Au₆PtAg [I4/mmm], +2.25% biaxial strain parallel to (110)
functional: PBEsol
mean in-plane stress, positive in tension: 3.658 GPa

Mg4Ni3In [P4/mmm]
functional: PET-OMat-S (machine-learned potential)
remark: without LO-TO splitting
top optical phonon: 321 cm-1